Simulation summary

crystal  symmetry  functional  result
Rb2(N3)I  P4/mbm  r2SCAN+rVV10 and r2SCAN  electron polaron mass 2.5 m_e
Zr3SnO8  P-43m  r2SCAN  electron polaron mass 4.2 m_e
orthorhombic CsCaI3  -  r2SCAN+rVV10 and r2SCAN  electron polaron mass 2.5 m_e
As2Se3  Pnma  r2SCAN+rVV10 and r2SCAN  electron polaron mass 0.43 m_e
double perovskite Ca2MgWO6  -  r2SCAN  electron polaron mass 4.6 m_e
Li3Sr2NbN4  Pnnm  r2SCAN  electron polaron mass 1.4 m_e
ScTaSi2O8  I-4m2  r2SCAN  electron polaron mass 6.5 m_e; hole polaron mass 7.8 m_e
Li8TaNb7O24  R3  r2SCAN  electron polaron mass 8.4 m_e